DFT results

With r2SCAN+rVV10, we obtain for Ge1 S3 Sc6(30-1) (P2_1/m) a surface energy σ of 1.18 J m-2. Calculations on Al2 In4 O11 Si3 (P2_12_12) with HSE yield an E_form of -2.25 eV per atom. With r²SCAN, we obtain for Os4TlSb12 (Im-3) an E_form of -0.01 eV per atom. With r²SCAN, we obtain for Cs1 Ge2 Pt2 (Fmmm) a net magnetic moment μ of 0.00 μB per atom.